Computed values

ZrO2(-111) (monoclinic, fluorinated surface, 18.0 F/nm²), reaction Zr(NH2)* + 3 F* → Zr vacancy + ZrF3(NH2)(g) at a top Zr atom (originally bonded to 6 F; already out on the surface, 6.4 Å from its lattice site), restructured surface, 1.33 nm² supercell by ωB97M-V//r2SCAN+rVV10 (remark: not checked against measurements; includes a rearrangement of the surface; the surface has many rebuilt forms, and lower ones may exist; the surface is metastable, as it has a lower form) -> ΔE_des of the etch product 3.00 eV